Calculated properties

LiAl (lithium aluminide) (Fd-3m, #227), chlorine replacing lithium / RPBE + defect scattering theory (remark: not checked against measurements; may not be converged with the cell's size) / specific residual resistivity (dilute limit): 8.90 μΩ cm per at.%
CH$_{3}$NHCHCH$_{2}$(a) → CH$_{3}$NHCCH$_{2}$(a) + H(a) on the Ni(111) facet / rev-vdW-DF2 / C-H bond length in the transition state (breaking bond): 1.70 angstrom / magnitude of the imaginary frequency at the transition state in the rigid-slab approximation: 818 cm⁻¹ / q$_{ads}$(TS), net Bader charge: -0.23 e / zero-point energy correction to the forward activation energy: -0.17 eV